| crystal | system | theory | remark | result |
|---|---|---|---|---|
| low-cristobalite SiO<sub>2</sub>(101) with 4.9 single silanol groups per square nanometre | reaction O-AlEt2* + H2O → O-AlEt(OH)* + C2H6 (co-reactant's ligand exchange; following O-H* + AlEt3 → O-AlEt2* + C2H6; the grafted Al is bonded to one O and one OH of the surface), surface supercell of 1.63 nm² | ωB97M-V//r2SCAN+rVV10 with a CCSD(T) cluster correction | r2SCAN+rVV10 missed its lab check on barriers | activation energy from the adsorbed state 0.97 eV; transition-state energy relative to the separated reactants 0.02 eV; ΔE‡_rev (adsorbed products) 1.34 eV |
| NH<sub>2</sub>/NH-terminated amorphous Si<sub>3</sub>N<sub>4</sub> (4.3 NH<sub>2</sub>/nm², 4.3 NH/nm²) | reaction N-H* + Ru(EtCp)(dmpd) → N-Ru(dmpd)* + EtCpH (Ru(EtCp)(dmpd) = (2,4-dimethylpentadienyl)(ethylcyclopentadienyl)ruthenium) at a full inhibitor layer of butanal (bound by butanal → C4H8O*; 0.9 per nm²), supercell area of 1.16 nm² | optB88-vdW//r2SCAN+rVV10 | not checked against measurements; crowded by its periodic images; its edge-sharing tetrahedra may be unusually reactive; one patch of a glass that a learned potential made; the slab has a lower form | activation barrier from the adsorbed state 2.03 eV |
| slab of Si(110) whose top-layer atoms are each capped with one H | etch step (*Si)(*SiH)2SiF + HF(g) + HF(g) → (*Si)(*SiH)SiF2 + *SiH2 + HF(g) (HF breaking the Si-Si chain bond, with a second HF as the proton's relay), in-plane cell area of 1.25 nm² | HSE06-D3(BJ)//r2SCAN+rVV10 with a CCSD(T) cluster correction | r2SCAN+rVV10 missed its lab check on barriers; a lower path may exist | activation energy from the adsorbed state 2.62 eV; transition-state energy relative to the separated reactants 2.03 eV; ΔE‡_rev (adsorbed products → TS) 2.59 eV |
| clean Si(001)-2×1, with one Ge atom just under the site | reaction SiH3CH3(g) → SiH2CH3* + H* (dissociative adsorption) at the two atoms of one dimer (bare Si and bare Si), 2.36 nm² cell | rev-vdW-DF2//r2SCAN+rVV10 | r2SCAN+rVV10 missed its lab check on barriers | activation energy from the adsorbed state 0.40 eV; transition-state energy relative to the separated reactants -0.16 eV; reverse barrier 1.95 eV; overall reaction barrier, maximum energy rise from any state to a subsequent state 0.40 eV |
| bare a-HfO<sub>2</sub> | reaction aniline → NHPh* + H* (by N-H scission), supercell area of 1.19 nm² | r2SCAN+rVV10 | this method missed its lab check on barriers; one patch of a glass that a learned potential made | activation barrier from the adsorbed state 0.57 eV; transition-state energy relative to the separated reactants -1.57 eV |
| α-phase Al<sub>2</sub>O<sub>3</sub>(0001) surface after hydroxylation, with an areal density of bridging OH of 15.3 nm⁻² | reaction O-H* + Ru(EtCp)(dmpd) → O-Ru(EtCp)* + Hdmpd (first ligand exchange; dmpd = 2,4-dimethylpentadienyl), surface supercell of 1.37 nm² | r2SCAN+rVV10 | this method missed its lab check on barriers; a higher saddle may lie on the way; a lower path may exist; the saddle covers only part of the step | activation energy from the adsorbed state 2.97 eV; transition-state energy relative to the separated reactants 1.92 eV; ΔE‡_rev (adsorbed products) 0.73 eV |